Computed values

zinc blende boron monophosphide (F-43m), N_i defect, charge state -1 by PBEsol (remark: from a small supercell, whose images affect the defect strongly; rough, as an atom is too loosely held to be harmonic) -> spring constant for stretching between nitrogen and the closest boron atom 30.9 eV/Å², spring constant for stretching between nitrogen and the closest phosphorus atom 35.2 eV/Å², k_stretch(N–P) for the 2nd closest P atom to N 0.9 eV/Å², k_stretch(N–B) for the 2nd closest B atom to N 2.6 eV/Å²